Calculated properties

HT-clinoenstatite MgO3Si by PW91 → theoretical E_gap 4.61 eV [experiment: MgO3Si (enstatite, Pbca): band gap = 8.8 eV (300 K, normal-incidence specular reflectance)]